Al(111) (clean surface), surface Al atom (bonded to H and 9 Al; level with the adsorbate-free surface's top heavy atom; one of 2 alike) beside the adsorbed product of the step H2 → H* + H* (H2 dissociates at a bond to H), coverage = 0.91/nm2 | r2SCAN+rVV10 (remark: the product may have lower forms) | d(Al–H): 1.81 Å | smallest bond length d(Al–Al): 2.76 Å | length of the longest aluminum–aluminum bond: 2.99 Å